DFT results

Task: estimate the r²SCAN+D3(BJ) result for SnSiC2 (R3m).
Answer: DOS near E$_{F}$ (about ±0.4 eV) 0.073 states/eV per atom

Q: What does HSE12s give for the (010) surface of Sr2Zn3O5 (Immm) (8.4 Å film)?
A: The calculated E$_{g}$^dir is 3.322 eV.

Q: What does r²SCAN+rVV10 give for an yttrium dopant on a tantalum site (Y$_{Ta}$) (site 1 of 2) in trigonal MoWTa$_{2}$S$_{8}$ (P3m1, #156) (1 of 6 replaced)?
A: The DOS near E$_{F}$ (about ±0.4 eV) is 0.276 states/eV per atom.

Task: estimate the SevenNet-l3i5 (machine-learned potential) result for trigonal Pd$_{25}$Ge$_{9}$ (P$\bar{3}$, #147).
Answer: enthalpy of formation -0.5 eV per atom

Task: estimate the HSE06 result for a neutral gallium vacancy defect (Vac$_{Ga}$) (site 2 of 3) in monoclinic Ga$_{6}$Cu$_{6}$Zr (C2/m, #12) (26-atom supercell).
Answer: DOS near E$_{F}$ (about ±0.4 eV) 0.261 states/eV per atom

Task: estimate the MVS result for a (1 0 0)-oriented surface of tetragonal AlAu (I4/mcm, #140) (13.1 Å thin film).
Answer: vacuum work function 4.0 eV

Task: estimate the r²SCAN+SOC result for a (11$\bar{2}$0)-oriented surface of hexagonal BiAgBa (P$\bar{6}$m2, #187) (12.2 Å thin film).
Answer: ionization energy 3.3 eV

Q: What does r²SCAN give for tetragonal AlFe$_{2}$Ti$_{3}$ (P4/mmm, #123)?
A: The enthalpy of formation is -0.2 eV per atom.

Q: What does GGA-PBEsol give for a vanadium dopant on a titanium site in tetragonal Mo$_{5}$Nb$_{2}$Ti (I4/mmm, #139) (1 of 4 replaced)?
A: The substitutional energy is 0.1 eV.

Task: estimate the MACE-MPA-0 (machine-learned potential) result for trigonal NbTaN (P$\bar{3}$m1, #164).
Answer: lowest zone-centre optic mode frequency (negative when imaginary) 35.02 1/cm

Q: What does LDA give for cubic cesium silicofluoride (Fm$\bar{3}$m, #225)?
A: The enthalpy of formation is -3.4 eV per atom.
As measured, it has a formation enthalpy of -2801 kJ/mol, or -3.226 eV/atom (298 K).

Task: estimate the HSE06 result for a neutral Ca vacancy (9-fold site) in Ca3Cu2Mn2Sb4 (P-3m1) (33-atom cell).
Answer: DOS near E$_{F}$ (about ±0.4 eV) 0.168 states/eV per atom, spin polarization around the Fermi energy -6.69 %, net spin magnetic moment per cell 0.435 μ_B and largest local magnetic moment (spin contribution) 4.370 μ_B

Task: estimate the PET-OMat-S (machine-learned potential) result for monoclinic Ni$_{4}$Hf$_{4}$Si$_{5}$Ge$_{3}$ (Cm, #8).
Answer: G$_{Hill}$ 43.32 GPa, modulus of elasticity (Hill average) 118.5 GPa, largest normal-mode wavenumber at the simulation cell's Brillouin-zone center 490.2 1/cm, ΔH$_{mix}$ relative to HfNiSi$_{2}$ (Cmcm) and HfNiGe$_{2}$ (Cmcm) 20.78 meV per atom, Poisson's ratio (Voigt–Reuss–Hill average) 0.368 and longitudinal wave velocity of the polycrystalline aggregate 4.794 km/s

Q: What does r²SCAN give for a (1 1 0)-oriented surface of cubic NbSeI (F$\bar{4}$3m, #216) (9.4 Å thin film) (remark: doubtful: the reference from which the result counts may be unsound)?
A: The γ$_{surf}$ is 0.7 J/m^2.

Task: estimate the HSE06 result for a neutral B interstitial in Sc4Si3 (I-43d) (28-atom cell, Si-rich) (remark: doubtful: it includes the strain energy of another functional's geometry).
Answer: formation enthalpy 1.2 eV

Task: estimate the GGA-PBEsol result for a (1 0 1)-oriented surface of tetragonal GaPtSi (P4/nmm, #129) (10.1 Å thin film).
Answer: γ$_{surf}$ 1.1 J/m^2

Q: What does r²SCAN give for the (101) surface of La3Zn2 (I4/mmm) (11.0 Å film)?
A: The vacuum work function is 3.2 eV.

Task: estimate the SevenNet-0 (machine-learned potential) result for a silver dopant on a cadmium site (Ag$_{Cd}$) in monoclinic SnCdAsSb (Cc, #9) (1 of 8 replaced).
Answer: substitutional energy 0.6 eV

Task: estimate the vdW-DF-cx result for an iron dopant on an aluminum site (Fe$_{Al}$) in gamma-titanium monoaluminide (1 of 16 replaced).
Answer: DOS near E$_{F}$ (about ±0.4 eV) 0.876 states/eV per atom

Task: estimate the r²SCAN result for MoCo3Ni4 (I4/mmm).
Answer: total magnetic moment per atom 0.9 μ_B/atom

Q: What does GGA-PBEsol give for a germanium dopant on an aluminum site (Ge$_{Al}$) in rhombohedral Al$_{2}$Mo$_{3}$W$_{3}$ (R32, #155) (1 of 8 replaced)?
A: The substitutional energy is 0.3 eV.

Task: estimate the r²SCAN+rVV10 result for Ca2MgS3 (P-3m1).
Answer: CBM effective mass 0.44 mₑ

Task: estimate the GGA-PBEsol result for monoclinic cesium tetrafluoroarsenite (C2, #5).
Answer: B$_{0}$ 14 GPa

Q: What does r²SCAN+D3(BJ) give for monoclinic TiTeSe$_{2}$ (Pm, #6)?
A: The atomic volume is 23 Å³ per atom.